elementary step CoCl2* → CoCl* + Cl* on CoAl(110) (Al/Co termination, CH3 precoverage 6.6 nm⁻²), slab area 0.91 × 10⁻¹⁴ cm² per cell
functional: rev-vdW-DF2
Co-Cl distance in the transition state (breaking bond): 2.74 Å
magnitude of the transition state's imaginary frequency (rigid slab): 47 cm-1
net Bader charge on the adsorbate in the transition state: -1.45 e
zero-point correction to the forward barrier: -0.01 eV